Computed values

Task: estimate the LDA + Kubo-Greenwood on PBEsol geometries result for randomly distributed O interstitials in orthorhombic dicobalt silicide (Co₂Si) (Pnma) (12.0 per 100 lattice sites, begun with parallel moments, atoms at rest, averaged over directions) (remark: not checked against measurements; may be somewhat high, as the method gives the perfect crystal a resistivity too; the host has few or slow carriers, so it may be off severalfold; any ferromagnetism of this host is weak, and may not be real).
Answer: spin-up residual resistivity (spin parallel to the initial moments) 320 μΩ·cm and spin-resolved residual resistivity for spin opposite to the starting magnetization 390 μΩ·cm

Task: estimate the PBEsol + Kubo-Greenwood result for randomly placed Co atoms on Ru sites in Ru (P63/mmc) (3.1 per 100 lattice sites, begun with parallel moments, atoms at rest, averaged over directions) (remark: functionals differ widely on it).
Answer: spin-up residual resistivity (spin parallel to the initial moments) 6.9 μΩ·cm and spin-resolved residual resistivity for spin opposite to the starting magnetization 5.7 μΩ·cm

Task: estimate the r²SCAN + Kubo-Greenwood on PBEsol geometries result for a random distribution of Ru on the Al sublattice of cubic ruthenium monoaluminide (RuAl) (Pm-3m) (2.8 per 100 lattice sites, or 6% of the Al sites, begun with parallel moments, atoms at rest, averaged over directions) (remark: this functional tends to overestimate metals' moments).
Answer: spin-up residual resistivity (spin parallel to the initial moments) 41 μΩ·cm and spin-resolved residual resistivity for spin opposite to the starting magnetization 35 μΩ·cm